Formula	Space group	System	Theory	Remark	Result
MoPt2-type VNi2 (001)	-	thickness t = 11.3 Å	PBEsol	-	average DOS within approximately ±0.2 eV of the Fermi level 1.216 states/eV per atom
TiGa3	-	film, in (100) orientation,, approximately 8 Å thick, with Si on the outermost Ga sites	PBE	-	average DOS within approximately ±0.2 eV of the Fermi level 0.457 states/eV per atom
Sr (strontium)	-	film, in (311) orientation,, approximately 8 Å thick, with Cs on the outermost Sr sites	PBEsol	-	average DOS within approximately ±0.2 eV of the Fermi level 1.337 states/eV per atom
VO2 (vanadium dioxide)	-	film, in (100) orientation,, approximately 11 Å thick, with Se on the outermost O sites	r2SCAN	-	average DOS within approximately ±0.2 eV of the Fermi level 0.358 states/eV per atom; spin polarization around the Fermi energy 86.62 %; largest local spin magnetic moment μ_spin 1.096 μB
hcp Ag	P63/mmc	(0001) surface, 7.2 Å film	WC	doubtful	average DOS within approximately ±0.2 eV of the Fermi level 0.307 states/eV per atom
NaFeAs (sodium iron arsenide)	P4/nmm	(100) slab, thickness t = 5.9 Å	r2SCAN	doubtful	average DOS within approximately ±0.2 eV of the Fermi level 1.163 states/eV per atom
In2PSb	R-3m	(11-20) surface, 6.0 Å film	PBE	-	average DOS within approximately ±0.2 eV of the Fermi level 0.674 states/eV per atom
HfZrN2 (001)	I4_1/amd	thickness t = 4.5 Å	vdW-DF-cx	-	average DOS within approximately ±0.2 eV of the Fermi level 0.464 states/eV per atom
RuGe2	-	(111) film, about 14 Å thick	PBEsol	-	average DOS within approximately ±0.2 eV of the Fermi level 0.648 states/eV per atom
Nb2W3Mo2 (001)	C2/m	thickness t = 14.0 Å	r2SCAN	-	average DOS within approximately ±0.2 eV of the Fermi level 0.671 states/eV per atom
L12 Fe3Pd (111)	Pm-3m	thickness t = 4.3 Å	revPBE	-	average DOS within approximately ±0.2 eV of the Fermi level 1.328 states/eV per atom; spin polarization around the Fermi energy -77.23 %; largest local spin magnetic moment μ_spin 2.892 μB
Al (aluminum)	-	film, in (311) orientation,, approximately 11 Å thick, with In on the outermost Al sites	RPBE	doubtful	average DOS within approximately ±0.2 eV of the Fermi level 0.343 states/eV per atom
TiRuSi (001)	Pnma	thickness t = 3.6 Å	PBE	-	average DOS within approximately ±0.2 eV of the Fermi level 1.036 states/eV per atom
Li2Au5	C2/m	-	LDA	-	average DOS within approximately ±0.2 eV of the Fermi level 0.280 states/eV per atom
Ta2WMo2 (010)	Fmmm	thickness t = 6.8 Å	r2SCAN	-	average DOS within approximately ±0.2 eV of the Fermi level 0.937 states/eV per atom
TaAsP	-	(100) film, about 12 Å thick (on the ordered crystal's own axes), with Si for the outermost As	RPBE	doubtful: the average over energy may be far from the value at the Fermi level itself, and can even change the other way	average DOS within approximately ±0.2 eV of the Fermi level 0.353 states/eV per atom
NiFe	-	film, in (110) orientation,, ~9 Å thick ({100} of the parent cubic lattice), outermost Fe replaced by Mn	PBE	-	average DOS within approximately ±0.2 eV of the Fermi level 0.803 states/eV per atom; largest local spin magnetic moment μ_spin 3.797 μB
InGaNSb	Cm	two-dimensional structure, 1-layer-thick film	r²SCAN+rVV10+SOC	doubtful	average DOS within approximately ±0.2 eV of the Fermi level 0.182 states/eV per atom
VSe2	P-3m1	sheet, 1 layer	r²SCAN+D3(BJ)	-	average DOS within approximately ±0.2 eV of the Fermi level 0.816 states/eV per atom
WSiC2 (11-20)	R3m	thickness t = 9.3 Å	PBE	-	average DOS within approximately ±0.2 eV of the Fermi level 0.401 states/eV per atom
Ti2TaW3 (11-20)	P3m1	thickness t = 4.5 Å	r2SCAN	-	average DOS within approximately ±0.2 eV of the Fermi level 1.404 states/eV per atom
WGeSi (100)	Cmmm	thickness t = 9.2 Å	revPBE	doubtful	average DOS within approximately ±0.2 eV of the Fermi level 0.525 states/eV per atom
TiReSi (10-10)	P-62m	thickness t = 13.8 Å	PBE	-	average DOS within approximately ±0.2 eV of the Fermi level 0.597 states/eV per atom
Co2C (dicobalt carbide)	Pnnm	(100) slab, thickness t = 4.3 Å	r2SCAN	-	average DOS within approximately ±0.2 eV of the Fermi level 0.435 states/eV per atom; spin polarization around the Fermi energy -48.97 %; largest local spin magnetic moment μ_spin 1.295 μB
Ti2CTe2	I4/mmm	sheet, 2 layers	r²SCAN+rVV10	-	average DOS within approximately ±0.2 eV of the Fermi level 0.673 states/eV per atom
epsilon-FeSi-type nickel monosilicide (001)	-	thickness t = 8.9 Å	r2SCAN	-	average DOS within approximately ±0.2 eV of the Fermi level 0.284 states/eV per atom
Co3Cu2 (001)	C2/m	thickness t = 11.8 Å	PBE	-	average DOS within approximately ±0.2 eV of the Fermi level 0.997 states/eV per atom; spin polarization around the Fermi energy -66.33 %; largest local spin magnetic moment μ_spin 1.723 μB
FeCo4 (001)	C2/m	thickness t = 15.8 Å	PBEsol	-	average DOS within approximately ±0.2 eV of the Fermi level 1.041 states/eV per atom; spin polarization around the Fermi energy -64.51 %; largest local spin magnetic moment μ_spin 2.466 μB
B2 iron rhodium (110)	-	thickness t = 17.0 Å	optB88-vdW	-	average DOS within approximately ±0.2 eV of the Fermi level 0.960 states/eV per atom; spin polarization around the Fermi energy -72.49 %; largest local spin magnetic moment μ_spin 3.235 μB
IrCuGe2 (010)	Pnnm	thickness t = 6.6 Å	PBEsol	-	average DOS within approximately ±0.2 eV of the Fermi level 0.576 states/eV per atom
WRuP2	Pmn21	(010) surface, 11.6 Å film	PBEsol	-	average DOS within approximately ±0.2 eV of the Fermi level 0.642 states/eV per atom
PtNiCuAl2	P3m1	-	revPBE	-	average DOS within approximately ±0.2 eV of the Fermi level 0.442 states/eV per atom